r2SCAN+rVV10 gives one H2 molecule in amorphous Sc2O3 (at one cell's lowest site, centred 2.01 Å from the nearest atom of the undisturbed glass, closest contact H to O 1.98 Å, at rest) (remark: a learned potential made the glass; for the intact gas, which may also react with the glass) a highest harmonic eigenfrequency of the guest with the glass immobilised of 4060 cm⁻¹, a 2nd highest harmonic vibrational wavenumber of the guest in the rigid glass of 1030 cm⁻¹, a 3rd highest harmonic frequency of the guest (host atoms fixed) of 760 cm⁻¹, a 4th highest harmonic frequency from the guest-only partial Hessian of 720 cm⁻¹, a 5th highest harmonic frequency from the guest-only partial Hessian of 400 cm⁻¹ and a 6th highest harmonic frequency from the guest-only partial Hessian of 390 cm⁻¹.
r2SCAN+rVV10 gives one Ar atom in amorphous Ga2O3 (at one cell's bottleneck, centred 2.05 Å from the nearest atom of the undisturbed glass, closest contact Ar to Ga 2.48 Å, at the transition state) (remark: a learned potential made the glass; bonds of the glass change; one of the path's saddles is unconfirmed, so the barrier may be too low; a lower path may be missing) a highest harmonic eigenfrequency of the guest with the glass immobilised of 300 cm⁻¹ and a 2nd highest harmonic vibrational wavenumber of the guest in the rigid glass of 230 cm⁻¹.
r2SCAN+rVV10 predicts that one H2O molecule in amorphous Nb2O5 (at one cell's lowest site, centred 2.4 Å from the nearest atom of the undisturbed glass, closest contact H to O 1.64 Å, at rest) (remark: a learned potential made the glass; for the intact gas, which may also react with the glass) has a highest harmonic eigenfrequency of the guest with the glass immobilised of 3330 cm⁻¹, a 2nd highest harmonic vibrational wavenumber of the guest in the rigid glass of 3200 cm⁻¹, a 3rd highest harmonic frequency of the guest (host atoms fixed) of 1560 cm⁻¹, a 4th highest harmonic frequency from the guest-only partial Hessian of 810 cm⁻¹, a 5th highest harmonic frequency from the guest-only partial Hessian of 690 cm⁻¹ and a 6th highest harmonic frequency from the guest-only partial Hessian of 640 cm⁻¹.
r2SCAN+rVV10 predicts that one N2 molecule in a-ZrSiO₄ (most favorable site in one cell, center to nearest glass atom 2.71 Å before insertion, shortest contact after insertion 2.51 Å for N–Zr, no thermal motion) (remark: a learned potential made the glass; bonds of the glass change) has a highest harmonic eigenfrequency of the guest with the glass immobilised of 2500 cm⁻¹, a 2nd highest harmonic vibrational wavenumber of the guest in the rigid glass of 280 cm⁻¹, a 3rd highest harmonic frequency of the guest (host atoms fixed) of 220 cm⁻¹, a 4th highest harmonic frequency from the guest-only partial Hessian of 180 cm⁻¹, a 5th highest harmonic frequency from the guest-only partial Hessian of 160 cm⁻¹ and a 6th highest harmonic frequency from the guest-only partial Hessian of 110 cm⁻¹.
r2SCAN+rVV10 gives one N2 molecule in a-Y₂O₃ (saddle-point configuration at one amorphous cell's bottleneck, nearest atom 1.82 Å from the bottleneck center in the gas-free matrix, minimum penetrant–matrix distance N–O 2.18 Å) (remark: a learned potential made the glass; bonds of the glass change; the gas is partly an ion, which semilocal DFT favours; a lower path may be missing) a highest harmonic eigenfrequency of the guest with the glass immobilised of 2270 cm⁻¹, a 2nd highest harmonic vibrational wavenumber of the guest in the rigid glass of 400 cm⁻¹, a 3rd highest harmonic frequency of the guest (host atoms fixed) of 330 cm⁻¹, a 4th highest harmonic frequency from the guest-only partial Hessian of 310 cm⁻¹ and a 5th highest harmonic frequency from the guest-only partial Hessian of 270 cm⁻¹.
r2SCAN+rVV10 predicts that one H2O molecule in borosilicate glass with four B to 15 Si (modelled as Si30B8O72) (at one cell's bottleneck, in a ring of 6 Si, 2 B and 8 O atoms, centred 2.18 Å from the nearest atom of the undisturbed glass, closest contact H to O 1.62 Å, at the transition state) (remark: the glass is a bond-switching model) has a highest harmonic eigenfrequency of the guest with the glass immobilised of 3670 cm⁻¹, a 2nd highest harmonic vibrational wavenumber of the guest in the rigid glass of 3620 cm⁻¹, a 3rd highest harmonic frequency of the guest (host atoms fixed) of 1640 cm⁻¹, a 4th highest harmonic frequency from the guest-only partial Hessian of 710 cm⁻¹, a 5th highest harmonic frequency from the guest-only partial Hessian of 540 cm⁻¹ and a 6th highest harmonic frequency from the guest-only partial Hessian of 500 cm⁻¹.
r2SCAN+rVV10 predicts that one Ne atom in amorphous Y2Si2O7 (at one cell's lowest site, centred 2.56 Å from the nearest atom of the undisturbed glass, closest contact Ne to O 2.60 Å, at rest) (remark: a learned potential made the glass) has a highest harmonic eigenfrequency of the guest with the glass immobilised of 170 cm⁻¹, a 2nd highest harmonic vibrational wavenumber of the guest in the rigid glass of 140 cm⁻¹ and a 3rd highest harmonic frequency of the guest (host atoms fixed) of 90 cm⁻¹.
r2SCAN+rVV10 predicts that one Kr atom in a-Ta₂O₅ (most favorable site in one cell, center to nearest glass atom 3.22 Å before insertion, shortest contact after insertion 3.25 Å for Kr–O, no thermal motion) (remark: a learned potential made the glass) has a highest harmonic eigenfrequency of the guest with the glass immobilised of 80 cm⁻¹, a 2nd highest harmonic vibrational wavenumber of the guest in the rigid glass of 60 cm⁻¹ and a 3rd highest harmonic frequency of the guest (host atoms fixed) of 50 cm⁻¹.